First-principles data

PBEsol gives Zr$_{3}$VS$_{8}$ in R-3m (remark: doubtful: it includes the strain energy of another functional's geometry) an energy of formation of -1.34 eV per atom.
SOGGA11 gives Si substituting for C (site 4 of 4) in Ti4Ta3NbC8 in P-1 (1 in 16) a density of states within about 0.4 eV of the Fermi level of 0.320 states/eV per atom.